| crystal | space group | functional | computed widest gap near the Fermi level [eV] | computed gap between filled and empty levels [eV] | largest spin moment on one atom [μB] |
|---|---|---|---|---|---|
| MgMn2O4 | Fddd | HSE06 | 3.327 | 3.327 | 3.478 |